crystal & space group & functional & remark & alloy formation energy referenced to the P63/mmc phases of scandium and lanthanum [meV per atom] \\
\hline
LaSc7 & P-6m2 & r²SCAN & doubtful: the cell and its end members may not have kept one structure & 38.36 \\
ScLa & Pmma, orthorhombic & PET-OMat-S (machine-learned potential) & doubtful: the cell and its end members may not have kept one structure & 48.12 \\